Simulation summary

r2SCAN meta-GGA gives MgPd5Au6 (Cmmm, orthorhombic) a DOS at the Fermi level of 0.36 per eV per atom.